First-principles data

Task: estimate the r2SCAN with HSE06 band edges result for Mo on V's site in LaV3O9 (P21/m) (site 4f at 0.44 0.57 0.3).
Answer: unpaired electrons (charge +1) 0.00 and unpaired electrons (charge 0) 1

Q: What does r2SCAN with HSE06 band edges give for an interstitial H atom in PdP2 (C2/c, #15)?
A: The unpaired electrons (charge +1) is 0.00 and the unpaired electrons (charge 0) is 1.

Task: estimate the r2SCAN+rVV10 with HSE06 band edges result for a N substitutional on Se in W2MoSe6 (P-6m2, #187) (Wyckoff position 2h (1/3, 2/3, 0.41)) (remark: further charges may be stable).
Answer: unpaired electrons (charge 0) 1 and unpaired electrons (charge -1) 0.00

Q: What does r2SCAN with HSE06 band edges give for a S substitutional on O in CaNb2O4 (Pbcm, #57) (crystallographic site 4d, (x, y, z) = (0.49, 0.64, 0.25)) (remark: further charges may be stable)?
A: The unpaired electrons (charge 0) is 0.00 and the unpaired electrons (charge -1) is 1.

Task: estimate the r2SCAN with HSE06 band edges result for La on Sr's site in Sr2CaMoO6 (P21/c) (remark: further charges may be stable; Its formation energy is below zero at every Fermi level, so either the crystal takes up this defect in bulk, or a competing phase that would limit it isn't listed).
Answer: unpaired electrons (charge +1) 0.00 and unpaired electrons (charge 0) 1

Task: estimate the r2SCAN with HSE06 band edges result for a N substitutional on Se in olivine-type Mg2GeSe4 (Wyckoff site 4c, atomic coordinates 0.07, 0.25, 0.75) (remark: further charges may be stable).
Answer: unpaired electrons (charge 0) 1 and unpaired electrons (charge -1) 0.00

Q: What does r2SCAN with HSE06 band edges give for a Sb substitutional on Ge in Ge2SiO6 (C2/c, #15)?
A: The unpaired electrons (charge +1) is 0.00, the unpaired electrons (charge 0) is 1 and the unpaired electrons (charge -1) is 0.00.

Task: estimate the r2SCAN with HSE06 band edges result for the Si self-interstitial in Al2Si2O7 (C2/c, #15).
Answer: unpaired electrons (charge +4) 0.00, unpaired electrons (charge +3) 1, unpaired electrons (charge +2) 0.00, unpaired electrons (charge 0) 0.00, unpaired electrons (charge -1) 1 and unpaired electrons (charge -2) 0.00

Task: estimate the r2SCAN with HSE06 band edges result for Ca on the Ba site in paralstonite BaCa(CO3)2 (remark: further charges may be stable).
Answer: unpaired electrons (charge +1) 1 and unpaired electrons (charge 0) 0.00

Q: What does r2SCAN with HSE06 band edges give for an O vacancy defect in Y3ONS2 (C2/m, #12) (remark: further charges may be stable)?
A: The unpaired electrons (charge +2) is 0.00, the unpaired electrons (charge +1) is 1 and the unpaired electrons (charge 0) is 0.00.

Task: estimate the r2SCAN with HSE06 band edges result for La on Ca's site in Sr2CaWO6 (P21/c) (remark: further charges may be stable).
Answer: unpaired electrons (charge +1) 0.00 and unpaired electrons (charge 0) 1

Q: What does r2SCAN with HSE06 band edges give for a Hf substitutional on Y in cubic KY3F10?
A: The unpaired electrons (charge +1) is 0.00, the unpaired electrons (charge 0) is 1 and the unpaired electrons (charge -1) is 0.00.

Task: estimate the r2SCAN with HSE06 band edges result for a Ti substitutional on Ta in orthorhombic LaTaO4 (remark: further charges may be stable; The perfect crystal gains by a distortion that a defect or a carrier set off in another calculation, so it is probably unstable at 0 K, and these numbers are for the undistorted form).
Answer: unpaired electrons (charge +3) 0.00, unpaired electrons (charge +1) 0.00, unpaired electrons (charge -1) 0.00 and unpaired electrons (charge -2) 1

Task: estimate the r2SCAN with HSE06 band edges result for a Li substitutional on Be in Zn3BeSe4 (I-42m, #121).
Answer: unpaired electrons (charge 0) 1 and unpaired electrons (charge -1) 0.00

Task: estimate the r2SCAN with HSE06 band edges result for a Co substitutional on Zn in Zn2WO4 (C2/c, #15).
Answer: unpaired electrons (charge +1) 2, unpaired electrons (charge 0) 3 and unpaired electrons (charge -1) 2

Task: estimate the r2SCAN+rVV10 with HSE06 band edges result for Te on Bi's site in BiScTe3 (R3m) (remark: further charges may be stable).
Answer: unpaired electrons (charge +1) 0.00, unpaired electrons (charge 0) 1, unpaired electrons (charge -1) 0.00 and unpaired electrons (charge -3) 0.00

Q: What does r2SCAN with HSE06 band edges give for a Ga vacancy defect in GaAlP2 (R3m, #160) (remark: further charges may be stable)?
A: The unpaired electrons (charge +3) is 0.00, the unpaired electrons (charge +2) is 1, the unpaired electrons (charge +1) is 0.00, the unpaired electrons (charge -1) is 2, the unpaired electrons (charge -2) is 1 and the unpaired electrons (charge -3) is 0.00.

Q: What does r2SCAN with HSE06 band edges give for Hf vacancy in Ca2HfZrO6 (P21/c)?
A: The unpaired electrons (charge +4) is 2, the unpaired electrons (charge +3) is 1, the unpaired electrons (charge +2) is 0.00, the unpaired electrons (charge 0) is 0.00 and the unpaired electrons (charge -4) is 0.00.

Task: estimate the r2SCAN+rVV10 with HSE06 band edges result for interstitial Zn in HgZn3Se4 (Pmn21).
Answer: unpaired electrons (charge +2) 0.00, unpaired electrons (charge +1) 1 and unpaired electrons (charge 0) 0.00

Task: estimate the r2SCAN with HSE06 band edges result for an Al vacancy defect in SrGaAlS4 (P4/nbm, #125) (remark: further charges may be stable).
Answer: unpaired electrons (charge +3) 0.00, unpaired electrons (charge +2) 1, unpaired electrons (charge +1) 0.00, unpaired electrons (charge -1) 0.00, unpaired electrons (charge -2) 1 and unpaired electrons (charge -3) 0.00

Task: estimate the r2SCAN with HSE06 band edges result for a Mg substitutional on Sc in BaSc2Si3O10 (P2_1/m, #11).
Answer: unpaired electrons (charge +1) 0.00, unpaired electrons (charge 0) 1 and unpaired electrons (charge -1) 0.00

Task: estimate the r2SCAN with HSE06 band edges result for an O vacancy defect in SrMgB2O5 (P2_1/c, #14) (Wyckoff 4e, x = 0.15, y = 0.62, z = 0.87).
Answer: unpaired electrons (charge +2) 0.00, unpaired electrons (charge 0) 0.00, unpaired electrons (charge -1) 1 and unpaired electrons (charge -2) 0.00

Q: What does r2SCAN with HSE06 band edges give for Cl on S's site in AgCu2PS4 (Pmn21) (site 4b at 0.22 0.66 0.63)?
A: The unpaired electrons (charge +1) is 0.00, the unpaired electrons (charge 0) is 1 and the unpaired electrons (charge -1) is 0.00.

Q: What does r2SCAN with HSE06 band edges give for the Ca self-interstitial in CaSe2O5 (Pbca, #61) (remark: further charges may be stable)?
A: The unpaired electrons (charge +2) is 0.00, the unpaired electrons (charge +1) is 1 and the unpaired electrons (charge 0) is 0.00.

Task: estimate the r2SCAN+rVV10 with HSE06 band edges result for Te on Zn's site in ZnTe (P63mc) (site 2b at 1/3 2/3 0.75) (remark: further charges may be stable).
Answer: unpaired electrons (charge +2) 0.00, unpaired electrons (charge +1) 1, unpaired electrons (charge 0) 0.00 and unpaired electrons (charge -2) 0.00

Task: estimate the r2SCAN with HSE06 band edges result for Cd vacancy in BeCdSi2P4 (I-4).
Answer: unpaired electrons (charge -1) 1 and unpaired electrons (charge -2) 0.00

Task: estimate the r2SCAN+rVV10 with HSE06 band edges result for a Li substitutional on Mg in MgAl2S4 (R-3m, #166).
Answer: unpaired electrons (charge +1) 0.00, unpaired electrons (charge 0) 1 and unpaired electrons (charge -1) 0.00

Task: estimate the r2SCAN+rVV10 with HSE06 band edges result for Sb on Bi's site in BiF5 (I4/m).
Answer: unpaired electrons (charge +1) 1 and unpaired electrons (charge 0) 0.00

Task: estimate the r2SCAN with HSE06 band edges result for In on the Ag site in chalcopyrite AgInS2 (I-42d, #122) (remark: further charges may be stable).
Answer: unpaired electrons (charge +2) 0.00 and unpaired electrons (charge +1) 1

Q: What does r2SCAN with HSE06 band edges give for S on Zn's site in 15R-ZnS (R3m) (site 3a at 0 0 0)?
A: The unpaired electrons (charge +2) is 0.00, the unpaired electrons (charge +1) is 1, the unpaired electrons (charge 0) is 0.00, the unpaired electrons (charge -1) is 1 and the unpaired electrons (charge -2) is 0.00.

Q: What does r2SCAN+rVV10 with HSE06 band edges give for a Si substitutional on Al in InAl4Sb5 (Imm2, #44) (crystallographic site 4d, (x, y, z) = (0, 0.4, 1.0))?
A: The unpaired electrons (charge +1) is 0.00, the unpaired electrons (charge 0) is 1 and the unpaired electrons (charge -1) is 0.00.

Task: estimate the r2SCAN+rVV10 with HSE06 band edges result for an As substitutional on S in ZrS3 (P2_1/m, #11) (Wyckoff 2e, x = 0.03, y = 0.25, z = 0.83).
Answer: unpaired electrons (charge +3) 0.00, unpaired electrons (charge +2) 1, unpaired electrons (charge +1) 0.00, unpaired electrons (charge 0) 1 and unpaired electrons (charge -1) 0.00